HfCp(NMe2)3 adsorbed on amorphous SiO2 with 4.1 Si-CH3 per nm² (intact molecule, surface coverage 0.69 nm^-2) was studied in r²SCAN+rVV10 (remark: one small patch, and a learned potential made the glass), where its deformation energy of the surface equals 0.01 eV, its E(adsorbate in adsorbed geometry) − E(relaxed free adsorbate) equals 0.05 eV, its adsorbate-surface interaction energy relative to the deformed fragments equals -0.81 eV and its nonlocal correlation contribution to the adsorption energy (dispersion) equals -0.57 eV.

NbCl₅ adsorption on Si(100)-2×1 with a single H on each atom of every dimer (intact molecule, surface coverage 0.85 nm^-2) was studied in r²SCAN+rVV10, where its deformation energy of the surface equals 0.07 eV, its E(adsorbate in adsorbed geometry) − E(relaxed free adsorbate) equals 0.16 eV, its adsorbate-surface interaction energy relative to the deformed fragments equals -0.96 eV, its nonlocal correlation contribution to the adsorption energy (dispersion) equals -0.44 eV, its ΔZPE_ads equals 0.01 eV and its highest adsorbate harmonic frequency equals 426 cm⁻¹.

Within r²SCAN+rVV10, TiCl4 adsorbed on amorphous Al2O3 with 7.2 F per nm² (coverage 0.90 per nm², intact) (remark: partly dissociated, with a bond stretched by over 18%; one small patch, and a learned potential made the glass; the surface is metastable, as it has a lower form; a bond of the surface opens) is found to have a deformation energy of the surface of 6.00 eV, an E(adsorbate in adsorbed geometry) − E(relaxed free adsorbate) of 2.87 eV, an adsorbate-surface interaction energy relative to the deformed fragments of -10.49 eV, a nonlocal correlation contribution to the adsorption energy (dispersion) of -0.48 eV, a ΔZPE_ads of 0.04 eV and a highest adsorbate harmonic frequency of 914 cm⁻¹.